[hybrid DFT (HSE06)] zinc-blende ZnSe in F-43m, interstitial P (remark: a lower state may be missing; a charge may not be stable; this method missed its lab check on levels): no-phonon line energy for hole trapping by the defect in charge state 0 = 1.34 eV, relaxation energy E_rel (hole capture, initial charge 0) = 0.99 eV
[r²SCAN with HSE06 band edges] sinoite (disilicon dinitride oxide), As on the O site (remark: this method missed its lab check on levels): zero-phonon transition energy for electron capture by the q = 0 defect = 3.37 eV, d_FC (electron capture, initial charge state 0) = 0.92 eV, average phonon energy for electron capture in charge state 0 = 71 meV, classical barrier for nonradiative electron capture in the 0 charge state = 1.62 eV, full width at half maximum of the emission band at room temperature for electron capture at charge 0 = 0.64 eV
[DD-RSH-CAM] 4H-SiC in P63mc, W on C's site, on the 2b site with 4 Si neighbours at a mean 1.88 Å: no-phonon line energy for hole trapping by the defect in charge state 0 = 1.87 eV, relaxation energy E_rel (hole capture, initial charge 0) = 0.24 eV, ⟨ħω⟩ (h⁺ capture, initial q = 0) = 87 meV, lower-bound estimate of the Huang–Rhys parameter S for hole trapping in charge state 0 = 2.8, classical nonradiative hole-trapping barrier (defect charge 0 before capture) = 2.79 eV, PL band maximum ħω_max for radiative capture of a VBM hole in charge state 0 = 1.63 eV
[DD-RSH-CAM] monoclinic hafnium oxide in P2_1/c, Ir on the Hf site: zero-phonon transition energy for electron capture by the q = 0 defect = 3.63 eV, d_FC (electron capture, initial charge state 0) = 0.96 eV, average phonon energy for electron capture in charge state 0 = 74 meV, HR factor S, lower limit (e⁻ capture, charge state 0) = 13.0, classical barrier for nonradiative electron capture in the 0 charge state = 1.86 eV, PL band maximum ħω_max for radiative capture of a CBM electron in charge state 0 = 2.67 eV
[DD-RSH-CAM] zinc oxide, Ag on the Zn site (remark: this method missed its lab check on levels): zero-phonon transition energy for electron capture by the q = 0 defect = 1.93 eV, d_FC (electron capture, initial charge state 0) = 0.90 eV, average phonon energy for electron capture in charge state 0 = 63 meV, HR factor S, lower limit (e⁻ capture, charge state 0) = 14.3, classical barrier for nonradiative electron capture in the 0 charge state = 0.30 eV, PL band maximum ħω_max for radiative capture of a CBM electron in charge state 0 = 1.03 eV
[r²SCAN with HSE06 band edges] alpha-Si3N4 in P31c, Ce on Si's site, on the 6c site with 4 N neighbours at a mean 1.74 Å (remark: not checked against measurements): zero-phonon transition energy for electron capture by the q = 0 defect = 3.08 eV, d_FC (electron capture, initial charge state 0) = 1.11 eV, full width at half maximum of the emission band at room temperature for electron capture at charge 0 = 0.67 eV
[r²SCAN with HSE06 band edges] ferroelectric orthorhombic zirconia, Cu in an interstitial position (remark: a lower state may be missing; the carriers may be the host's own): zero-phonon transition energy for electron capture by the q = +2 defect = 3.48 eV, d_FC (electron capture, initial charge state +2) = 1.12 eV, average phonon energy for electron capture in charge state +2 = 64 meV, HR factor S, lower limit (e⁻ capture, charge state +2) = 17.5, classical barrier for nonradiative electron capture in the +2 charge state = 1.24 eV, full width at half maximum of the emission band at room temperature for electron capture at charge +2 = 0.69 eV
[r²SCAN+rVV10 with HSE06 band edges] tungstenite (tungsten disulfide) in P6_3/mmc, Al in an interstitial position (remark: a lower state may be missing): zero-phonon transition energy for electron capture by the q = +2 defect = 1.17 eV, d_FC (electron capture, initial charge state +2) = 0.02 eV, full width at half maximum of the emission band at room temperature for electron capture at charge +2 = 0.08 eV
[hybrid DFT (HSE06)] carbon in Fd-3m, substitutional Gd impurity (remark: not converged with the cell's size; not checked against measurements): zero-phonon transition energy for electron capture by the q = 0 defect = 3.01 eV, d_FC (electron capture, initial charge state 0) = 0.38 eV, average phonon energy for electron capture in charge state 0 = 68 meV, classical barrier for nonradiative electron capture in the 0 charge state = 4.61 eV, PL band maximum ħω_max for radiative capture of a CBM electron in charge state 0 = 2.64 eV, full width at half maximum of the emission band at room temperature for electron capture at charge 0 = 0.41 eV
[DD-RSH-CAM] Al7InN8 in Cm, Nb on the In site, an ordered alloy: no-phonon line energy for hole trapping by the defect in charge state +1 = 3.25 eV, relaxation energy E_rel (hole capture, initial charge +1) = 0.73 eV, ⟨ħω⟩ (h⁺ capture, initial q = +1) = 91 meV, lower-bound estimate of the Huang–Rhys parameter S for hole trapping in charge state +1 = 8.0, classical nonradiative hole-trapping barrier (defect charge +1 before capture) = 2.19 eV, PL band maximum ħω_max for radiative capture of a VBM hole in charge state +1 = 2.52 eV
[hybrid DFT (HSE06)] alpha-Al2O3 in R-3c, interstitial Ti (remark: a lower state may be missing; the guest may have taken a host atom's site; this method missed its lab check on levels): no-phonon line energy for hole trapping by the defect in charge state +2 = 4.99 eV, relaxation energy E_rel (hole capture, initial charge +2) = 2.19 eV, PL band maximum ħω_max for radiative capture of a VBM hole in charge state +2 = 2.80 eV, PL FWHM (300 K, hole capture, initial charge +2) = 0.96 eV
[DD-RSH-CAM] indium gallium zinc oxide in R3m, Rh on the Ga site: zero-phonon transition energy for electron capture by the q = +1 defect = 2.61 eV, d_FC (electron capture, initial charge state +1) = 0.86 eV, average phonon energy for electron capture in charge state +1 = 78 meV, HR factor S, lower limit (e⁻ capture, charge state +1) = 11.1, classical barrier for nonradiative electron capture in the +1 charge state = 0.89 eV, PL band maximum ħω_max for radiative capture of a CBM electron in charge state +1 = 1.75 eV
[hybrid DFT (HSE06)] alpha-aluminum fluoride in R-3c, N on the F site: no-phonon line energy for hole trapping by the defect in charge state -1 = 7.04 eV, relaxation energy E_rel (hole capture, initial charge -1) = 1.78 eV, ⟨ħω⟩ (h⁺ capture, initial q = -1) = 72 meV, lower-bound estimate of the Huang–Rhys parameter S for hole trapping in charge state -1 = 24.8, classical nonradiative hole-trapping barrier (defect charge -1 before capture) = 3.88 eV, PL band maximum ħω_max for radiative capture of a VBM hole in charge state -1 = 5.26 eV
[r²SCAN with HSE06 band edges] zinc blende GeSi, Nb on the Ge site (remark: a charge may not be stable): zero-phonon transition energy for electron capture by the q = 0 defect = 0.71 eV
[DD-RSH-CAM] wurtzite GaN in P63mc, Ce on Ga's site (remark: not checked against measurements): no-phonon line energy for hole trapping by the defect in charge state 0 = 2.54 eV, relaxation energy E_rel (hole capture, initial charge 0) = 0.81 eV, ⟨ħω⟩ (h⁺ capture, initial q = 0) = 78 meV, lower-bound estimate of the Huang–Rhys parameter S for hole trapping in charge state 0 = 10.3, classical nonradiative hole-trapping barrier (defect charge 0 before capture) = 0.92 eV, PL band maximum ħω_max for radiative capture of a VBM hole in charge state 0 = 1.73 eV
[DD-RSH-CAM] indium antimonide, N in an interstitial position (remark: an unsure finite-size correction; a lower state may be missing; this method missed its lab check on levels): zero-phonon transition energy for electron capture by the q = +1 defect = 0.27 eV, d_FC (electron capture, initial charge state +1) = 0.61 eV
[hybrid DFT (HSE06)] tetragonal lead titanate, Si on the Pb site (remark: a lower state may be missing): no-phonon line energy for hole trapping by the defect in charge state +1 = 2.54 eV, relaxation energy E_rel (hole capture, initial charge +1) = 1.83 eV, ⟨ħω⟩ (h⁺ capture, initial q = +1) = 60 meV, lower-bound estimate of the Huang–Rhys parameter S for hole trapping in charge state +1 = 30.7, classical nonradiative hole-trapping barrier (defect charge +1 before capture) = 0.07 eV
[DD-RSH-CAM] Al3YN4 in Cm, Ru on the Y site, an ordered alloy: no-phonon line energy for hole trapping by the defect in charge state 0 = 2.53 eV, relaxation energy E_rel (hole capture, initial charge 0) = 0.70 eV, ⟨ħω⟩ (h⁺ capture, initial q = 0) = 78 meV, lower-bound estimate of the Huang–Rhys parameter S for hole trapping in charge state 0 = 9.0, classical nonradiative hole-trapping barrier (defect charge 0 before capture) = 1.19 eV, PL band maximum ħω_max for radiative capture of a VBM hole in charge state 0 = 1.83 eV
[DD-RSH-CAM] rutile tin dioxide in P4_2/mnm, Ru on the Sn site: no-phonon line energy for hole trapping by the defect in charge state 0 = 2.14 eV, relaxation energy E_rel (hole capture, initial charge 0) = 0.74 eV, ⟨ħω⟩ (h⁺ capture, initial q = 0) = 77 meV, lower-bound estimate of the Huang–Rhys parameter S for hole trapping in charge state 0 = 9.6, classical nonradiative hole-trapping barrier (defect charge 0 before capture) = 0.67 eV, PL band maximum ħω_max for radiative capture of a VBM hole in charge state 0 = 1.40 eV
[DD-RSH-CAM] aluminum antimonide, Co in an interstitial position (remark: a lower state may be missing; this method missed its lab check on levels): no-phonon line energy for hole trapping by the defect in charge state 0 = 1.36 eV, relaxation energy E_rel (hole capture, initial charge 0) = 0.10 eV, PL band maximum ħω_max for radiative capture of a VBM hole in charge state 0 = 1.26 eV, PL FWHM (300 K, hole capture, initial charge 0) = 0.17 eV
[r²SCAN+rVV10 with HSE06 band edges] γ-indium monoselenide in R3m, As in an interstitial position (remark: a lower state may be missing): no-phonon line energy for hole trapping by the defect in charge state -1 = 0.81 eV, relaxation energy E_rel (hole capture, initial charge -1) = 0.29 eV, ⟨ħω⟩ (h⁺ capture, initial q = -1) = 13 meV, lower-bound estimate of the Huang–Rhys parameter S for hole trapping in charge state -1 = 21.8, classical nonradiative hole-trapping barrier (defect charge -1 before capture) = 0.23 eV, PL FWHM (300 K, hole capture, initial charge -1) = 0.29 eV
[DD-RSH-CAM] C-type yttrium oxide, Ag in an interstitial position (remark: a lower state may be missing; the carriers may be the host's own; this method missed its lab check on levels): zero-phonon transition energy for electron capture by the q = +2 defect = 5.39 eV, d_FC (electron capture, initial charge state +2) = 1.33 eV, average phonon energy for electron capture in charge state +2 = 62 meV, HR factor S, lower limit (e⁻ capture, charge state +2) = 21.4, classical barrier for nonradiative electron capture in the +2 charge state = 3.12 eV, PL band maximum ħω_max for radiative capture of a CBM electron in charge state +2 = 4.07 eV
[DD-RSH-CAM] 2H-tungsten diselenide in P6_3/mmc, Cd on the W site: zero-phonon transition energy for electron capture by the q = 0 defect = 1.09 eV, d_FC (electron capture, initial charge state 0) = 0.06 eV, PL band maximum ħω_max for radiative capture of a CBM electron in charge state 0 = 1.03 eV, full width at half maximum of the emission band at room temperature for electron capture at charge 0 = 0.13 eV
[r²SCAN with HSE06 band edges] cubic cadmium sulfide in F-43m, N on the S site (remark: this method missed its lab check on levels): zero-phonon transition energy for electron capture by the q = 0 defect = 1.43 eV, d_FC (electron capture, initial charge state 0) = 0.41 eV, average phonon energy for electron capture in charge state 0 = 27 meV, HR factor S, lower limit (e⁻ capture, charge state 0) = 14.8, classical barrier for nonradiative electron capture in the 0 charge state = 0.65 eV, full width at half maximum of the emission band at room temperature for electron capture at charge 0 = 0.36 eV